According to r2SCAN+SOC, the (11-20) surface of Mg2Pd4AuBi (R-3m) (11.3 Å film) has a work function φ of 4.29 eV.
At the DFT (PBEsol) level, the (100) surface plane of tetragonal W6Mo (I4/mmm) (7.9 Å slab) (remark: doubtful: this method may have relaxed the cell to another structure than the given one) shows a work function φ of 4.20 eV.
According to r2SCAN meta-GGA, the (100) surface plane of tetragonal NpOS (P4/nmm) (3.7 Å slab) (remark: doubtful) has a work function φ of 4.97 eV.
According to GAM, the (101) surface of Sc5RhGa4 (P4/mmm) (12.9 Å film) has a work function φ of 3.27 eV.
According to r2SCAN meta-GGA, the (001) surface plane of NaCl-type cerium monoxide (14.8 Å slab) has a work function φ of 2.36 eV.
At the HSE06 hybrid DFT level, the (100) surface plane of tetragonal Y2IrSi2 (P4/mbm) (9.7 Å slab) shows a work function φ of 3.35 eV.
According to r2SCAN+D3(BJ), the (11-20) surface plane of trigonal MgYAu2Zn2 (P-3m1) (4.4 Å slab) has a work function φ of 4.14 eV.
At the DFT (PBEsol) level, the (110) surface plane of inverse Heusler Mn2FeGa (F-43m) (4.0 Å slab) shows a work function φ of 4.62 eV.